Calculated properties

copper zirconate [R3] / WC (remark: not the ground state; doubtful: it includes the strain energy of another functional's geometry) / heat of formation: -2.17 eV/atom
K3Sb2Cl9 [P321] / PET-OMAD-S (machine-learned potential) / heat of formation: -1.39 eV/atom
LaY2ScO6 [P3m1] / revPBE (remark: doubtful: it includes the strain energy of another functional's geometry) / heat of formation: -3.24 eV/atom
SnSi3O8 [P2/m] / DFT-r2SCAN (remark: doubtful: it includes the strain energy of another functional's geometry) / heat of formation: -2.55 eV/atom
B3Al2As5 [C2] / MACE-MPA-0 (machine-learned potential) / heat of formation: 0.00 eV/atom
Ac2ZnGe [Fm-3m] / LAK (remark: doubtful: it includes the strain energy of another functional's geometry) / heat of formation: -0.40 eV/atom
InGaTe2 [P3m1] / DFT (LDA) / heat of formation: -0.28 eV/atom
PdCo2Si6 [Immm] / DFT-PBEsol / heat of formation: -0.50 eV/atom
TiNb2TaO8 [Pm] / SevenNet-0 (machine-learned potential) / heat of formation: -2.67 eV/atom
Hf2Ru2AsP [P-6] / r2SCAN+rVV10 (remark: doubtful: it includes the strain energy of another functional's geometry) / heat of formation: -1.01 eV/atom
Mg3CdNi2Te6 [Pm] / SevenNet-l3i5 (machine-learned potential) / heat of formation: -0.47 eV/atom
PdNi3Si4 [Pm] / WC (remark: doubtful: it includes the strain energy of another functional's geometry) / heat of formation: -0.53 eV/atom
Ga4PAsSb2 [R3m] / PBE+D3(BJ) (remark: doubtful: it includes the strain energy of another functional's geometry) / heat of formation: -0.17 eV/atom
PtNi3 [Pmmm] / DFT (LDA) (remark: doubtful: it includes the strain energy of another functional's geometry) / heat of formation: 0.02 eV/atom
Pd3GaBiS2 [R-3m] / SevenNet-l3i5 (machine-learned potential) / heat of formation: -0.34 eV/atom
ZrVN2 [Pmmn] / PET-OMat-S (machine-learned potential) / heat of formation: -1.33 eV/atom
TaVN2 [P-6] / PET-OMAD-S (machine-learned potential) / heat of formation: -1.19 eV/atom
Ga2AlP3 [P3m1] / DFT-PBE / heat of formation: -0.50 eV/atom
Ni2GeSi [P21/m] / DFT-PBEsol / heat of formation: -0.43 eV/atom
Li2TaSbO6 [R3] / DFT-PBEsol / heat of formation: -2.28 eV/atom
Ga3AlAsSb3 [P3m1] / MACE-MPA-0 (machine-learned potential) / heat of formation: -0.19 eV/atom
HfZr2S6 [Immm] / DFT (LDA) (remark: doubtful: it includes the strain energy of another functional's geometry) / heat of formation: -1.62 eV/atom
HfGe3O8 [Immm] / DFT-PBEsol / heat of formation: -2.11 eV/atom
tantalum pentoxide [Pbam] / DFT-PBE / heat of formation: -2.80 eV/atom [experiment: Ta2O5 (phase not stated): formation enthalpy = -486 kcal/mol (298 K)]